Calculated properties

1. pair of neutral Lu atoms in vacuum, for the lowest-energy unrestricted determinant found: scalar-relativistic r²SCAN net number of unpaired spins (0.9 Å apart) 0.00, net number of unpaired spins (1 Å apart) 0.00, net number of unpaired spins (1.1 Å apart) 0.00, net number of unpaired spins (1.2 Å apart) 2, net number of unpaired spins (1.3 Å apart) 4, net number of unpaired spins (1.4 Å apart) 4
2. tantalum–lead neutral-atom pair in isolation, for the lowest-energy unrestricted determinant found: scalar-relativistic LDA (remark: unlike r2SCAN's) net number of unpaired spins (1.6 Å apart) 1, net number of unpaired spins (2.4 Å apart) 1